C15 Co2Ti (space group Fd-3m), +5.4% shear strain between [001] and [110] by SG4 -> lowest optical phonon at the zone centre (negative if imaginary) -57.13 cm⁻¹
RbY2TlSe4 (space group P-6m2) by SCAN+rVV10 -> electron effective mass 0.70 m_e
Cd3MgS2Te2 (space group P3m1) by MACE-MPA-0 (machine-learned potential) -> elastic constant C44 12.57 GPa, Poisson's ratio (Hill average) 0.345, longitudinal speed of sound in a polycrystal 3.583 km/s, transverse speed of sound in a polycrystal 1.744 km/s, elastic Debye temperature 185.8 K
MgSiO3 (space group R32), at 2 GPa by evGW0@r2SCAN -> calculated smallest direct gap 8.995 eV [experimental value: MgSiO3 (enstatite, Pbca) at ambient pressure: band gap 8.8 eV (300 K, normal-incidence specular reflectance)]